Computed values

[transition-state theory on r2SCAN+rVV10] bare Ru(0001), MoCl5 adsorbed on a full inhibitor layer of butanethiol (bound by BuSH → C4H9S* + ½ H2; 5.7 per nm²), 1.57 nm² cell, gas at 10 Pa (remark: not checked against measurements; each molecule is taken to wait as the bound ion; the adsorbed precursor is ionized, so this holds only at about one per cell; with estimated vibrations): log10 θ_mol,eq (fractional, non-reactive) at 400 °C = -1.8
[ωB97X-D3(BJ)] gaseous Mo(NtBu)2(OH)2⁺, doublet, cation of: bis(tert-butylimido)dihydroxomolybdenum: Hirshfeld partial charge on molybdenum = 0.95 e, Hirshfeld charge on each tert-butylimido ligand = 0.13 e, net charge of each hydroxo group from Hirshfeld population analysis = -0.11 e, Hirshfeld spin population on the Mo atom = -0.22, lowest Hirshfeld spin population on one tert-butylimido ligand = 0.57, highest Hirshfeld spin population on one tert-butylimido ligand = 0.67
[ωB97M-V//ωB97X-D3(BJ)] dissociation of gaseous TaCl(NH₂)⁺ into Ta(NH₂) and Cl⁺ (remark: not checked against measurements; a ground state's spin is unsure): energy of dissociation at 0 K = 10.77 eV
[RPBE//rev-vdW-DF2] Al–F bond cleavage in adsorbed Al(N(CH₃)₂)F to give adsorbed Al(N(CH₃)₂) and F on Al/Ni-terminated NiAl(110) (remark: the top lies below the separated reactants or products): forward barrier Ea,fwd, referenced to the adsorbed reactant = 0.77 eV
[RPBE ΔSCF on r2SCAN+rVV10 geometries] TaN(100) (cubic, clean, distorted), S atom (in SH; bonded to H, and to 2 Ta of the surface) of reacted H2S (split into SH (on Ta) and H (on Ta)), areal coverage of 0.65 per square nanometer (remark: not checked against measurements; the thin slab distorts; the surface is metastable, as it has a lower form; the slab is probably too thin, so it may be 0.4 eV off; other products may be lower): XPS chemical shift of S 2p3/2 vs. S bonded to 2 H in H₂S(g) (adsorbate-free surface work function added) = -4.38 eV
[scalar-relativistic MP2] two-atom system of uncharged N and Mg in free space, energy: CM frame, scattering: classical, potential: repulsive part, state: lowest found (remark: not checked against measurements; less sure, as one determinant describes the pair poorly): momentum-transfer cross section at 100 eV = 1.75 Å², momentum-transfer cross section at 300 eV = 0.878 Å², momentum-transfer cross section at 1000 eV = 0.373 Å², momentum-transfer cross section at 3000 eV = 0.135 Å²
[HSE06 ΔSCF on r2SCAN geometries] amorphous InGaZnO4 of low density (5.53 g/cm³), O atom (neighbours Ga at 1.86 Å (which has 4 O), Zn at 1.86 Å (4 O), Ga at 1.90 Å (4 O)), defect-free, quenched sample 6 (remark: not checked against measurements; a learned potential made the glass): O 1s binding energy relative to the average for oxygen in the defect-free film = -0.13 eV
[r2SCAN+rVV10] clean Ir(111) surface, surface Ir atom (bonded to 9 Ir, and to N and Zr of the adsorbate; 0.2 Å above the adsorbate-free surface's top heavy atom; one of 2 alike) beside reacted ZrCp(NMe2)3 (split into C9H17N2Zr (on Ir) and C2H6N (on Ir)), areal coverage of 0.98 per square nanometer (remark: other products may be lower): shortest Ir–Ir bond = 2.68 Å, d_max(Ir–Ir) = 2.84 Å, Ir–N bond length to the adsorbate = 2.18 Å, Ir–Zr bond length to the adsorbate = 2.88 Å